First-principles data

At the r²SCAN+U level, MnTiTeO6 (space group P-31c, trigonal) shows a √⟨u²⟩ per Cartesian component for Mn at 298 K of 0.086 Å, a √⟨u²⟩ per Cartesian component for Ti at 298 K of 0.076 Å, a √⟨u²⟩ per Cartesian component for Te at 298 K of 0.062 Å and a √⟨u²⟩ per Cartesian component for O at 298 K of 0.079 Å.